First-principles data

r2SCAN+D3(BJ) gives HfSn₄S₄Se₆ (space group P3m1, trigonal) a ΔE_f of -0.73 eV atom⁻¹. DFT (PBEsol) predicts that Ta₃Co₄Ag (space group P3m1, trigonal) has a ΔE_f of 0.30 eV atom⁻¹. DFT (PBEsol) gives Mo₇Rh₆ (space group R3̄m, rhombohedral) a ΔE_f of 0.00 eV atom⁻¹. HSE06 hybrid DFT predicts that VMoP₂ (space group P6̄m2, hexagonal) (remark: doubtful: it includes the strain energy of another functional's geometry) has a ΔE_f of -0.82 eV atom⁻¹. DFT (PBEsol) gives Cd2Ge3 (space group C2/m) a ΔE_f of 0.22 eV atom⁻¹. r2SCAN meta-GGA gives Cs2NiBi2 (space group Cmcm) a ΔE_f of -0.33 eV atom⁻¹. PET-OMat-S (machine-learned potential) predicts that SrPb2Te2Se (space group Immm) has a ΔE_f of -0.91 eV atom⁻¹. DFT (PBEsol) predicts that Pd₃AuSn₂Sb₆ (space group R3̄, rhombohedral) has a ΔE_f of -0.29 eV atom⁻¹. r2SCAN-L gives AsAl₃N₃Sb (space group Cm, monoclinic) (remark: doubtful: it includes the strain energy of another functional's geometry) a ΔE_f of -0.74 eV atom⁻¹. r2SCAN+rVV10 gives ordered SnReSe₂.₅Te₁.₅ (space group P3m1, trigonal) (remark: doubtful: it includes the strain energy of another functional's geometry) a ΔE_f of 0.00 eV atom⁻¹. PET-OMAD-S (machine-learned potential) gives SrIr₃Ga₂ (space group P6/mmm, hexagonal) a ΔE_f of -0.46 eV atom⁻¹. r2SCAN meta-GGA gives Mg7P3 (space group P63mc) a ΔE_f of -0.41 eV atom⁻¹.